Formula & System & Method & WBO for the Sn–phenolic O bond of the ligand & Wiberg bond order from Sn to the ligand's phenolic OH & Lowest Wiberg index between tin and an aqua ligand & WBI_max(Sn–OH₂) \\
\hline
[Sn(C6H5O2)(H2O)2]⁺ cation in water & distorted seesaw, singlet, ligand bound by 1 phenolic O and 1 phenolic OH, protonated at coordinated phenolic O; ligand, in any protonation state: catecholate & ωB97M-V/SMD//B3LYP-D4 with no outer waters & 0.57 & 0.21 & 0.28 & 0.30 \\